Calculated properties

According to HSE06 on r²SCAN geometries, a Ga atom (bonded to 4 O; 2.95 Å from the defect) at an O vacancy (charge 0; the missing O was bonded to 1 Ga and 2 Zn; nearest metals Ga at 1.4 Å, Zn at 1.8 Å, Ga at 2.9 Å, Zn at 3.1 Å and Ga at 3.8 Å) in amorphous InGaZnO4 with a low mass density of 5.53 g cm⁻³ (remark: such values missed their lab check; a learned potential made the glass; the sign means little, as η is near 1) has a C_Q(⁷¹Ga) of -7.2 MHz.
According to r²SCAN, a Ga atom (bonded to 4 O; 2.69 Å from the defect) at interstitial H (charge +1; as a hydroxyl; nearest metals Ga at 2.4 Å, Ga at 2.5 Å, Ga at 2.6 Å, Ga at 2.6 Å and Ga at 2.7 Å) in amorphous Ga2O3 (remark: such values missed their lab check; a learned potential made the glass) has a C_Q(⁷¹Ga) of 11.6 MHz and a ηQ of 0.70.